Calculated properties

RPBE run on AuAl2 in No. 225, fluorite-type structure, in tension along [110], other stresses relaxed finished: σ_true at 15% tensile strain = 11.9 GPa, σ_true at 17.5% tensile strain = 12.1 GPa, σ_true at 20% tensile strain = 12.1 GPa, σ_true at 22.5% tensile strain = 12.0 GPa, σ_true at 25% tensile strain = 11.8 GPa